r²SCAN+rVV10 gives Ce on W's site in 2H-WSe2 [P63/mmc] a distance from the Ce atom to its nearest neighbour, Se (charge -1) of 2.71 Å and a displacement of the Ce atom from the lattice site (charge -1) of 0.02 Å.
B2GP-PLYP-D3(BJ)//ωB97X-D3(BJ) predicts that gaseous Rh(NO) (name: nitrosylrhodium) (remark: not checked against measurements) has an adiabatic ionization energy of 8.29 eV and a vertical electron affinity of 0.80 eV.
B2GP-PLYP-D3(BJ)//ωB97X-D3(BJ) predicts that S-atom loss on electron ionization of gaseous NbS2 (products: NbS⁺ + S + 2 e⁻) (remark: not checked against measurements; spin-contaminated) has a thermochemical threshold energy at 0 K of 12.43 eV.
LDA gives a rocksalt (RS) GaN supercell with 12.5 substitutional Mg atoms per 100 cation sites and 4.17 compensating vacancies per 100 N sites (stress-free, one quasi-random Ga42Mg6N46 cell) (remark: the same calculation in r2SCAN+rVV10 missed its lab check) an energy relative to the wurtzite phase of 585.5 meV per formula unit.
r²SCAN+rVV10 on rescaled rev-vdW-DF2 geometries predicts that W in place of one Sc atom in the top plane of the Sc-terminated ScSi(010) surface (axes c < a < b) (remark: the same calculation in rev-vdW-DF2 missed its lab check on pure metals; reference state: run without spin, though it may be magnetic) has a segregation energy (from the like site 4.8 Å deep, negative if this site is favored) of 0.49 eV.
transition-state theory on rev-vdW-DF2//r²SCAN+rVV10 gives the reaction O-H* + MoO2Cl2 → O-MoO2Cl* + HCl on hydroxylated m-HfO2(-111) (2.3 terminal OH/nm², 2.3 bridging OH/nm²) (1.31 nm² cell, gas at 10 Pa) (remark: this method missed its lab check on sticking probabilities; a lower path may exist; with estimated vibrations) a Arrhenius activation energy of the reaction from the adsorbed state (250 °C) of 0.42 eV, a log10 of the rate constant of the reaction from the adsorbed state in s⁻¹ (250 °C) of 10.1, a log10 of the reverse rate constant in s⁻¹ (250 °C) of 8.8 and a log10 of the reaction probability per collision (250 °C) of 0.0.
r2SCAN gives a W vacancy in a stack of monoclinic HfO2(010) between W(110) electrodes (in the electrode's outer plane at interface 1, at a site bonded to 2 O + 8 W, 9.4×10¹³ per cm²) (remark: one site in one model) a shortest distance across the vacancy, O-W of 1.99 Å.
binary-encounter-Bethe (BEB) theory on Hartree-Fock orbitals with an ωB97M-V threshold predicts that gaseous PtOCl (name: chlorooxoplatinum) (remark: not checked against measurements; its ionization threshold is unsure; Hartree-Fock's electronic state may differ from DFT's; a ground state's spin is unsure; spin-contaminated) has an electron-impact ionization rate coefficient (Maxwellian electrons, kT = 2 eV) of 1.5e-16 m³/s, an electron-impact ionization rate coefficient (Maxwellian electrons, kT = 3 eV) of 1.5e-15 m³/s, an electron-impact ionization rate coefficient (Maxwellian electrons, kT = 5 eV) of 1.1e-14 m³/s and an electron-impact ionization rate coefficient (Maxwellian electrons, kT = 10 eV) of 5.9e-14 m³/s.
B3LYP-D4/C-PCM predicts that the third transition state in the aqueous cleavage of the Si-N bond of Si(NH2)3-NH2 (a cluster model of silicon nitride) by F⁻ (3 further explicit waters, etchant at 1 mol/L, associative path; at this point: Si-N breaks) has a Si-N distance (bond to the leaving group) of 2.604 Å and a magnitude of the imaginary frequency of 81 cm-1.
PBEsol gives Al on the Co site at the Σ11 (113)[1-10] symmetric tilt grain boundary in fluorite CoSi2 (one solute atom per 0.94 nm²) (remark: not checked against measurements; the fracture surfaces are metastable) a Rice-Wang change in the work of separation per solute atom (negative if embrittling) (solute left where the cleavage finds it) of -1.25 eV.
PBEsol on r²SCAN+rVV10 geometries predicts that an unsupported 2-cation-layer (111) slab cleaved from ferroelectric o-ZrO2 (Pca21) (polar axis c, in-plane lattice relaxed, with areas as cut, bare, faces named by its polarization as cut) (remark: not checked against measurements) has an energy of the crystal that it was cut from relative to the bulk monoclinic (P21/c) phase of 52.3 meV per cation.
r²SCAN ΔSCF predicts that a Zn atom (neighbours O at 1.90, 1.92, 1.96 and 2.09 Å; nearest metal Ga at 2.99 Å) in amorphous mixed oxide of indium, gallium and zinc in the atomic proportions 2:3:1 (defect-free, quenched sample 1) (remark: not checked against measurements; a learned potential made the glass) has a core-level Zn 2p binding-energy shift (relative to its element's mean in the defect-free film) of 0.15 eV.
transition-state theory on r²SCAN+rVV10 (no better than guessing on published processes) gives the initial uptake of TaCl5 with no inhibitor on bare Ru(0001) surface relative to amorphous SiO2 with 4.1 OH nm⁻² (precursor at 10 Pa) (remark: this method missed its lab check on sticking probabilities; first steps on ideal surfaces, not a film's selectivity; one patch of a glass that a learned potential made; the slab has a lower form; this approach missed its lab check on selectivity; uptake on Ru(0001) may be too high) a log10 of the uptake rate on Ru(0001) over that on SiO2 (250 °C) of 0.0, a log10 of the uptake rate on Ru(0001) over that on SiO2 (400 °C) of 0.2 and a log10 of the uptake rate on Ru(0001) over that on SiO2 (550 °C) of 0.4.
optB88-vdW//rev-vdW-DF2 gives the surface reaction Mo(N(CH3)2)4(ads) → Mo(CH3NCH2)(N(CH3)2)3(ads) + H(ads) on Mo(110) at a preadsorbed Si coverage of 11.4 nm⁻² (1.75 nm² cell) (remark: the same calculation in rev-vdW-DF2 missed its lab check on clean surfaces' barriers; it binds differently on the clean surface) an energy of the transition state less that on the clean surface, both relative to the gas of 2.44 eV.
LAK on r²SCAN geometries gives an O atom (neighbours Zn at 1.98 Å (which has 4 O), Zn at 2.00 Å (4 O), In at 2.17 Å (6 O), In at 2.22 Å (6 O); 4.87 Å from the defect) at interstitial H (charge 0; as H on metal; nearest metals Zn at 1.7 Å, Zn at 2.0 Å, Ga at 2.6 Å, Ga at 3.3 Å and In at 3.3 Å) in amorphous mixed oxide of indium, gallium and zinc in the atomic proportions 1:1:2 (remark: a learned potential made the glass; the structure isn't a minimum in HSE06; this form is never the stable one in HSE06) a net s spin on the atom (in its PAW sphere) of 0.002 electrons and a net p spin on the atom (in its PAW sphere) of 0.057 electrons.
ωB97X-D3(BJ) predicts that gaseous PhOMe (name: anisole) has a Hirshfeld charge on the CH3 group of 0.13 e, a Hirshfeld charge on the O atom of -0.14 e, a Hirshfeld charge on the C atom that bears no H of 0.06 e, a least positive Hirshfeld charge on one CH group of -0.03 e and a most positive Hirshfeld charge on one CH group of 0.01 e.
ωB97M-V/SMD//B3LYP-D4 predicts that the aqueous cleavage of the B-N bond of B(OH)2-NHBH2 (a cluster model of boron nitride) by HF (3 further explicit waters, etchant at 1 mol/L, associative path) (remark: this method missed its lab check) has a gas-phase electronic part of the Gibbs energy barrier at 25 °C of 9.8 kJ/mol, a continuum solvation part of the Gibbs energy barrier at 25 °C of 7.6 kJ/mol, a zero-point part of the Gibbs energy barrier at 25 °C of 0.4 kJ/mol, a thermal enthalpy part of the Gibbs energy barrier at 25 °C of -1.7 kJ/mol and an entropic (-TΔS) part of the Gibbs energy barrier at 25 °C of 52.8 kJ/mol.
scalar-relativistic LDA predicts that an isolated system of one neutral cadmium atom and one neutral lanthanum atom (lowest electronic state found, relative to the separate atoms) (remark: not checked against measurements) has an interaction energy (1.4 Å apart) of 52.50 eV, an interaction energy (1.5 Å apart) of 36.06 eV, an interaction energy (1.6 Å apart) of 24.95 eV, an interaction energy (1.8 Å apart) of 11.90 eV, an interaction energy (2 Å apart) of 5.396 eV and an interaction energy (2.2 Å apart) of 2.109 eV.
r2SCAN gives C interstitial at the asymmetric Σ75 (3 -4 0)/(2 -11 10) grain boundary in fcc Cu (misorientation 52.2°) (site ranked 3 of 70 from the most stable by a learned potential, 1.04 solute atoms per nm²) (remark: may depend on the cell's size) a shortest C-Cu distance of 1.99 Å, a Bader charge of the C solute of -1.00 e and a Voronoi volume of the C solute of 8.1 Å³.
PBEsol on HSE06 geometries gives cobalt replacing gallium in wurtzite GaN (charge -1, spin 3/2, about C3v symmetry) a net spin on all the Co atoms of 2.41 electrons, a net spin on all the Ga atoms of 0.09 electrons and a net spin on all the N atoms of 0.50 electrons.
ωB97X-D3(BJ) gives gaseous ZrCl2(NH2) (name: amidodichlorozirconium) a Hirshfeld charge on the Zr atom of 0.58 e, a Hirshfeld charge on each Cl atom of -0.23 e, a Hirshfeld charge on the amido ligand of -0.12 e, a Hirshfeld spin population on the Zr atom of 0.96, a Hirshfeld spin population on each Cl atom of 0.02 and a Hirshfeld spin population on the amido ligand of 0.01.
HSE06 (relaxed in HSE06) gives interstitial H in amorphous In-Ga-Zn oxide (In:Ga:Zn = 4:2:3) (Fermi level at the conduction band minimum, against ½H2) (remark: a learned potential made the glass; not checked against measurements; some of its traps are shallow in r2SCAN, and may ionise in a larger cell) a standard deviation over sites of the formation energy (charge -1) of 0.43 eV.
PBEsol ΔSCF on HSE06 geometries gives an O atom (bonded to 1 Hf at 2.00 Å and 2 In at 2.18 to 2.29 Å; 0.3 Å into the InAs from the interface) in a stack of overlayer of HfO2 on (001)-oriented InAs terminated by indium atoms (remark: atoms' shifts narrowly missed their lab check; one small model of the interface; includes this model's interface dipole) a core-level O 1s binding-energy shift (relative to the mean line inside the amorphous HfO2) of -1.14 eV, an initial-state part of the O 1s shift (relative to the mean line inside the amorphous HfO2) of -0.39 eV and a final-state (screening) part of the O 1s shift (relative to the mean line inside the amorphous HfO2) of -0.75 eV.
PBEsol ΔSCF on HSE06 geometries gives an In atom (bonded to 2 O at 2.15 to 2.18 Å and 1 Al at 2.68 Å; 1.3 Å from the defect's centre; 1.1 Å into the amorphous Al2O3 from the interface) at an O vacancy (charge 0; 2.0 Å into the amorphous Al2O3 from the interface) in a stack of amorphous Al2O3 film on amorphous InGaZnO4 (remark: atoms' shifts narrowly missed their lab check; one small model of the interface; includes a wider rearrangement of the stack; the band offset between the layers probably has the wrong sign; not converged with the cell's size) a core-level In 3d binding-energy shift (relative to the mean line inside the amorphous InGaZnO4 without the defect) of 0.19 eV and an initial-state part of the In 3d shift (relative to the mean line inside the amorphous InGaZnO4 without the defect) of 0.24 eV.
r2SCAN gives wurtzite GaN with 33.3% Sc on the cation sublattice ((0001) film at -3% biaxial strain, one quasi-random Ga32Sc16N48 cell, single domain) (remark: the same calculation in r2SCAN+rVV10 missed its lab check) a piezoelectric constant d33,f of a clamped film (along its normal) of 2.36 pm/V.
HSE06 + transition-state theory with a kT/h prefactor gives near-interface regular oxygen atom, a-HfO2 on a-InGaZnO4 (0.8 Å into the amorphous HfO2 from interface 1, total charge +1, reaction: O-H → H on another O, sought towards the channel's middle) (remark: one path at one site in one model; may include a change elsewhere in the stack; the products have a lower arrangement; not checked against measurements) a log10 of the zero-point-corrected reverse rate per second (at 125 °C) of 6.9 and a log10 of the zero-point-corrected reverse rate per second (at 400 °C) of 9.6.
r2SCAN gives an O atom (bonded to 1 Ga and 3 Zn; 3.02 Å from the defect) at interstitial H (charge -1; as a hydroxyl; nearest metals Ga at 2.4 Å, Zn at 2.5 Å, Ga at 2.5 Å, Zn at 2.7 Å and Zn at 2.8 Å) in amorphous InGaZnO4 cooled from the melt at 3 K/ps (remark: such values missed their lab check; a learned potential made the glass; it may ionize in a larger cell; metals trap two of the electrons, and in HSE06 such forms are almost never as stable as charge +1; includes a lasting rearrangement of the glass) a quadrupole coupling C_Q of ¹⁷O of -1.77 MHz and a field-gradient asymmetry η of 0.50.
r²SCAN+rVV10 predicts that a parallel bilayer of GaSe-type AlS on H-MoTe2 midway between AbA BccB and AbA CaaC stacking (sites lettered from the bottom, anions in capitals, strained to a common lattice) (remark: not checked against measurements) has an energy relative to AbA BccB stacking of 16.34 meV per unit cell, an interlayer spacing between the facing atomic planes of 3.570 Å and an electrostatic potential step (vacuum above minus below) of 69.5 mV.
r²SCAN with semicore states gives an O atom (bonded to 1 In and 3 Zn at 1.88 to 2.31 Å) in amorphous mixed oxide of indium, gallium and zinc in the atomic proportions 2:1:3 (defect-free, quenched sample 1) (remark: such values missed their lab check; a learned potential made the glass) a quadrupole coupling C_Q of ¹⁷O of -3.28 MHz.
HSE06-D3(BJ)//r²SCAN+rVV10 predicts that the reaction H* + H* → H2(g) (recombinative desorption) at the two atoms of one dimer (Ge-H and Ge-H) on otherwise clean Si(001)-2×1 (2.36 nm² cell) (remark: not checked against measurements; other bonds change too; the surface rearranged as it relaxed) has a reaction energy (to the separated products) of 1.30 eV, a reaction energy (to the adsorbed products, before desorption) of 1.19 eV and a desorption energy of the gaseous product of 0.12 eV.
ωB97M-V//r²SCAN+rVV10 predicts that Ni(EtCp)2 adsorbed on α-cristobalite SiO2(101) with 4.9 single silanols per nm² (coverage 0.61 per nm², intact) (remark: the same calculation in r2SCAN+rVV10 missed its lab check) has an adsorption energy (negative if bound) of -0.96 eV.
DD-RSH-CAM gives sodium replacing cadmium in wurtzite CdS [P63mc] a distance from the Na atom to its nearest neighbour, S (charge +1) of 2.53 Å, a displacement of the Na atom from the lattice site (charge +1) of 0.65 Å, a distance from the Na atom to its nearest neighbour, S (charge -1) of 2.62 Å and a displacement of the Na atom from the lattice site (charge -1) of 0.03 Å.